Simulation summary

Within r2SCAN+rVV10//rev-vdW-DF2, the HCOOH* → HCO* + OH* step on acac-precovered Rh(111) (1.3 acac nm⁻²) (1.57 nm² cell, acac: acetylacetonate) (remark: the same calculation in rev-vdW-DF2 missed its lab check on clean surfaces' barriers; the barrier may be too high, as the path starts above the reactants' lowest state; the slab's lower magnetic state isn't used; the clean surface's value is doubtful; the clean surface's cell may differ in width) is found to have a ΔE_a,app (covered − clean), with gas-phase reference states of -0.02 eV. the splitting of surface-bound SiH2I2 into surface-bound SiHI2 and H on the Co/Si-terminated (100) face of CoSi already carrying 3.4 CO adsorbates per square nanometer (1.17 nm² cell) was studied in r2SCAN+rVV10//rev-vdW-DF2 (remark: the same calculation in rev-vdW-DF2 missed its lab check on clean surfaces' barriers; the slab's lower magnetic state isn't used; the clean surface's value is doubtful), where its ΔE_a,app (covered − clean), with gas-phase reference states equals -0.34 eV. Within rev-vdW-DF2, the reaction AlH3(N(CH3)3)* → AlH3* + N(CH3)3* on Ru(0001) precovered with 1.3 hfac per nm² (1.59 nm² cell, hfac: hexafluoroacetylacetonate) (remark: this method missed its lab check on clean surfaces' barriers; the clean surface's value is doubtful; the clean surface's cell may differ in width) is found to have a ΔE_a,app (covered − clean), with gas-phase reference states of 0.06 eV. Within RPBE//rev-vdW-DF2, the reaction Ni(iPr-dad)2* → Ni(iPr-dad)* + iPr-dad* on Ni/Si-terminated NiSi(111) precovered with 3.9 Cl per nm² (1.54 nm² cell, iPr-dad: 1,4-diisopropyl-1,4-diazabutadiene) (remark: the search may have missed a lower arrangement of the layer; the clean surface's value is doubtful; it binds differently on the clean surface) is found to have a ΔE_a,app (covered − clean), with gas-phase reference states of 0.72 eV. Within r2SCAN+rVV10//rev-vdW-DF2, the decomposition of CH3CH2OH* into CH3CH2O* and H* over Ir(111) with MeCp preadsorbed at 1.9 × 10¹⁴ cm⁻² (1.61 nm² cell) (remark: the same calculation in rev-vdW-DF2 missed its lab check on clean surfaces' barriers; it binds differently on the clean surface; the clean surface's cell may differ in width) is found to have a ΔE_a,app (covered − clean), with gas-phase reference states of 0.10 eV. the reaction HCOOH* → HCO* + OH* on Mo(110) precovered with 1.1 PhMe per nm² (1.75 nm² cell) was studied in rev-vdW-DF2 (remark: this method missed its lab check on clean surfaces' barriers; the clean surface's cell may differ in width), where its ΔE_a,app (covered − clean), with gas-phase reference states equals 0.08 eV.